crystal & symmetry & case & method & remark & result \\
\hline
wurtzite GaN & P63mc & S on N's site next to a vacancy of N, in its lowest form at each charge & r2SCAN meta-GGA & the pair may not be bound; not checked against measurements & lowest principal elastic dipole moment at charge +2 and E$_{F}$ = E$_{v}$ (positive sign: defect expands the lattice) 13.1 eV; middle of the three eigenvalues of the elastic dipole P, charge state q = +2, Fermi level pinned at the VBM, P > 0 for expansion 15.6 eV; largest elastic dipole eigenvalue at charge +2, Fermi energy at the valence-band maximum (positive if the lattice expands) 18.5 eV \\
gas-phase dissociative electron attachment e⁻ + PMe2(OtBu) → PMe(OtBu)⁻ + CH3 & - & - & CCSD(T)//ωB97X-D3(BJ) & not checked against measurements & thermodynamic threshold (T = 0 K) 2.48 eV \\
bare rutile TiO$_{2}$(110) & - & ordered monolayer of the alcohol C12H26O (R-OH → RO* + H*, R = dodecyl, H* on a surface anion) & rev-vdW-DF2 & not checked against measurements; sensitive to the slab's thickness; a small difference, which magnifies errors; at one density or more, not every molecule is bonded to the surface; at one density or more, protons moved, so the layer isn't quite the equation's product & ΔE per added molecule (3.49 → 5.23 molecules/nm², ΔE < 0 favorable) -1.3 eV \\
amorphous In-Ga-Zn oxide (In:Ga:Zn = 3:1:1) & - & O atom (bonded to 2 In and 1 Zn; to 2 In and 2 Zn without the defect; 2.29 Å from the defect) at interstitial H (charge +1; as a hydroxyl; nearest metals Zn at 2.3 Å, Zn at 2.5 Å, In at 2.6 Å, In at 2.8 Å and In at 2.8 Å) & r2SCAN meta-GGA & not checked against measurements; a learned potential made the glass; includes a lasting rearrangement of the glass; without the cell's charged background, about 0.2 eV higher per unit of positive charge; with the core hole its sign may differ & O 1s BE shift (initial state only) vs. mean O BE of the defect-free film -0.30 eV; ΔE$_{B}$(O 1s, initial state) with respect to the same site in the defect-free cell -0.20 eV \\
missing tungsten atom on the C11b WSi$_{2}$(110) surface terminated by both silicon and tungsten & - & bulk-terminated surface & PBEsol + transition-state theory with r2SCAN vibrations & the same calculation in r2SCAN missed its lab check on pure metals' adatoms; may not be converged with the cell's size; this ideal face wouldn't be stable in equilibrium & log10 D$_{defect}$ (cm²/s) at 300 °C, ⊥ [$\bar{1}$10] -23.8 \\
a-Ga-Zn-O (cation ratio Ga:Zn = 1:2) & - & O atom (bonded to 4 Zn; 3.77 Å from the defect) at interstitial H (charge -1; as a hydroxyl; nearest metals Ga at 2.5 Å, Zn at 2.6 Å, Ga at 2.7 Å, Zn at 2.7 Å and Zn at 2.7 Å) & r2SCAN meta-GGA & such values missed their lab check; a learned potential made the glass; metals trap two of the electrons, and in HSE06 such forms are almost never as stable as charge +1 & ¹⁷O C_Q 1.74 MHz; η$_{Q}$ 0.55 \\
H$_{3}$PO$_{4}$-assisted hydrolysis of the Si–N bond in the SiCN cluster model Si(OH)$_{3}$-NHSi(CH$_{3}$)$_{3}$ in aqueous solution & - & associative attack at 1 molar etchant, with 3 more water molecules included explicitly & ωB97M-V/SMD//B3LYP-D4 & this method missed its lab check; ωB97M-V's Si-N barriers are far below those from measured etch rates & activation free energy at 25 °C (largest rise from the reactants or any earlier minimum) 31.0 kJ/mol; log10 of the per-bond transition state theory rate in s⁻¹ at 25 °C in 1 M etchant 7.4; log_10 of the per-bond second-order Eyring rate constant (M⁻¹ s⁻¹) at 25 °C in the dilute limit 7.7 \\
amorphous Ga2O3 & - & O atom (bonded to 3 Ga; 2.96 Å from the defect) at an O vacancy holding two H (charge +2; as one H on metal and a hydroxyl; the missing O was bonded to 3 Ga; nearest metals Ga at 1.8 Å, Ga at 1.8 Å, Ga at 2.3 Å, Ga at 2.9 Å and Ga at 3.3 Å) & HSE06 on r2SCAN geometries & such values missed their lab check; a learned potential made the glass & ¹⁷O C_Q 6.67 MHz \\